DFT results

DFT-HSE06 predicts that Al₂Ga₂As₃Sb in #160 has a calculated min. direct gap of 0.423 eV.

DFT-PBEsol gives Janus SnSSe in #156 a calculated min. direct gap of 1.121 eV.